Within r2SCAN+rVV10, Mo3TeS8 (space group R-3m) (remark: doubtful: the cell and its end members may not have kept one structure) is found to have an energy of mixing from TeS2 and MoS2 in the R-3m structure of 115.4 meV/atom.